DFT results

Al(CH3)2I + HI → Al(CH3)I2 + CH4 TS (protolysis, gas phase), on the singlet surface / ωB97X-D3(BJ) / breaking aluminum–carbon bond distance 2.02 Å / Mayer bond order of the breaking Al–C bond 0.88 / breaking hydrogen–iodine bond distance 1.75 Å / Mayer bond order of the breaking H–I bond 0.65 / r(Al–I) for the bond being formed 2.79 Å / forming-bond Al-I Mayer BO 0.47
Al(C2H5)F2 + Zn(C2H5)2 → Al(C2H5)2F + Zn(C2H5)F (gas-phase ligand exchange) / ωB97X-D3(BJ) / interatomic distance R(Al-C) of the newly created bond in the first product 1.95 Å / Mayer bond order of the first product's new aluminum–carbon bond 1.05 / Hirshfeld atomic charge of aluminum in product 1 0.63 e / length of the new zinc–fluorine bond in the second reaction product 1.76 Å / Zn-F Mayer BO (bond formed, product 2) 0.79 / Hirshfeld charge of the zinc atom in the second product 0.56 e
intermediate of the gas-phase ligand exchange Ru(MeCp)2 + Al(CH3)3 → Ru(MeCp)(CH3) + Al(MeCp)(CH3)2, 2S+1 = 1, both reactant-side and product-side bonds present / ωB97X-D3(BJ) / r(Al–C) for the bond made in the reaction 2.23 Å / aluminum-carbon bond order from Mayer analysis for the bond that the reaction forms 0.64
insertion channel of the gas-phase SiHCl + AlH(CH3)2 reaction leading to AlH(SiHClCH3)(CH3) / ωB97X-D3(BJ) / length of the reacting Al–C bond in the first reactant 1.95 Å / Al–C Mayer bond order in the first reactant (reacting bond) 1.06 / atomic charge of Al in the first reactant from Hirshfeld population analysis 0.55 e